When the (001) surface of PdSe2 (Pa-3) (12.5 Å film) is calculated with rev-vdW-DF2, the electronic density of states near the Fermi level (within about 0.2 eV) is 0.455 states/eV per atom.

We ran LDA (VWN) on the (111) surface of L12 Fe3Pt (Pm-3m) (8.5 Å film) and found that its electronic density of states near the Fermi level (within about 0.2 eV) is 1.296 states/eV per atom and its maximum spin magnetic moment on a single atom is 2.712 μ_B.

When the (010) surface of Sn2Si3CGe4 (Imm2) (7.9 Å film) is calculated with PBE, the electronic density of states near the Fermi level (within about 0.2 eV) is 0.364 states/eV per atom.

When TaWC (P3m1, trigonal) is calculated with PBE, the electronic density of states near the Fermi level (within about 0.2 eV) is 0.322 states/eV per atom and the Fermi-surface average of v_F is 6.823 10⁵ m/s.

When TiW (001) (P2_1/m, monoclinic) (5.1 Å thick film) is calculated with PBEsol, the electronic density of states near the Fermi level (within about 0.2 eV) is 1.947 states/eV per atom.

We ran PBEsol on the (11-20) surface of PdTe2 (P-3m1) (4.0 Å film) and found that its electronic density of states near the Fermi level (within about 0.2 eV) is 0.547 states/eV per atom.

We ran r2SCAN on Pd2Au3Ag (100) (C2/m, monoclinic) (4.6 Å thick film) and found that its electronic density of states near the Fermi level (within about 0.2 eV) is 0.568 states/eV per atom.

When MgNi2AgGe2 (100) (Pmn2_1, orthorhombic) (8.1 Å thick film) is calculated with PBE, the electronic density of states near the Fermi level (within about 0.2 eV) is 0.533 states/eV per atom.

When CoCu (11-20) (R-3m, rhombohedral) (8.6 Å thick film) is calculated with AM05, the electronic density of states near the Fermi level (within about 0.2 eV) is 1.064 states/eV per atom, the spin polarisation of the electronic states near the Fermi level is -65.48 % and the maximum spin magnetic moment on a single atom is 1.825 μ_B.

We ran PBEsol on NbZrCN (110) (P4/mmm, tetragonal) (6.7 Å thick film) and found that its electronic density of states near the Fermi level (within about 0.2 eV) is 0.423 states/eV per atom.

When a two-dimensional crystal of PdNb2S3Se3 (Cm, monoclinic) (1 layer thick) is calculated with r2SCAN+D3(BJ), the electronic density of states near the Fermi level (within about 0.2 eV) is 0.155 states/eV per atom.

When MoCo2B4 (001) (Immm, orthorhombic) (18.6 Å thick film) is calculated with r2SCAN, the electronic density of states near the Fermi level (within about 0.2 eV) is 0.325 states/eV per atom.